DFT results

SCAN+rVV10 predicts that Se substituting for S (next to 4 Ni) in CoNi5S8 in F-43m (6.25% Se) has a density of electronic states g(E) within roughly 0.4 eV on either side of the Fermi level of 0.532 states/eV per atom.
mBEEF gives Hg substituting for Au in AuCuIn2Te4 in I-42m (1 in 5) (remark: doubtful: it includes the strain energy of another functional's geometry) a ΔE_sub of 0.29 eV.
r²SCAN gives a tin dopant on a platinum site in A15 PtCr3 (12.5% Sn) a lattice parameter a of 4.654 Å, an average of the 12 shortest interatomic distances from the doping site of 2.661 Å and a relative change in mean atomic volume of 1.137 %.
PET-MAD-S 1.6 (machine-learned potential) gives a neutral indium vacancy in InRh4TiMg2 in P4/mmm, no. 123 (32-atom cell, from the pure elements) a defect formation energy of 3.33 eV.
r2SCAN+rVV10 predicts that Ge substituting for N in ThNAt in P4/nmm (1 in 8) has a total magnetic moment per cell of 1 μB and a largest on-site spin moment of 0.315 μB.
HSE06 predicts that a cobalt dopant on a silicon site in Ni2ZrSi2 in I4/mmm, no. 139 (1 in 10) has a ΔE_sub of 3.26 eV.
HSE06 predicts that Cr4Mo3 in I4/mmm, no. 139 has a calculated VBM–CBM gap of 0.00 eV.
rev-vdW-DF2 predicts that the (110) surface of La3Cu2Zn in P4/mmm (7.7 Å film) has a workfunction of 3.17 eV.